Computed values

Task: estimate the HSE06 hybrid DFT result for C$_{2}$Hf$_{3}$ (11$\bar{2}$0) in R$\bar{3}$m (9.8 Å film).
Answer: calculated bandgap 0.00 eV

Q: What does MS-B86bl give for Si$_{5}$Sr$_{3}$ in P31m?
A: The DOS near E$_{F}$ (about ±0.4 eV) is 0.294 states/eV per atom.